Calculated properties

a-HfO$_2$ and a-SiO$_2$ between two TiN(001) electrodes (+1.7 O/nm²), model's 20 N atoms bonded to five Ti in the electrode in a stack by PBEsol on r2SCAN geometries (remark: atoms' shifts narrowly missed their lab check; one small model of the interface) -> mean initial-state N 1s BE shift vs. the mean BE inside the electrode -0.47 eV, min. initial-state N 1s BE shift vs. the mean BE inside the electrode -0.65 eV, maximum initial-state contribution to the N 1s binding-energy shift, measured from the mean line inside the electrode -0.23 eV
gas-phase DEA reaction MoOS + e⁻ → MoO + S⁻ by PBE0-D3(BJ)//ωB97X-D3(BJ) (remark: not checked against measurements) -> thermochemical threshold at 0 K 2.61 eV